DFT results

Al(111) (clean surface), ordered monolayer of the alkyne C14H26 (R-C≡CH → RCC* + ½ H2, R = dodecyl) / rev-vdW-DF2 (remark: not checked against measurements; a thicker slab binds a little more weakly; a small difference, which magnifies errors) / differential reaction energy per molecule from 3.63 to 4.15 molecules/nm² (negative = favorable) -1.4 eV / differential reaction energy per molecule from 4.15 to 4.84 molecules/nm² (negative = favorable) -1.1 eV
Ta(110) (clean surface), ordered monolayer of the phosphonic acid C2H7O3P (R-PO(OH)2 → RPO3H* + ½ H2, R = ethyl) / r2SCAN+rVV10 on rev-vdW-DF2 geometries (remark: not checked against measurements; a small difference, which magnifies errors) / differential reaction energy per molecule from 3.72 to 4.35 molecules/nm² (negative = favorable) -3.2 eV / differential reaction energy per molecule from 4.35 to 5.21 molecules/nm² (negative = favorable) -2.9 eV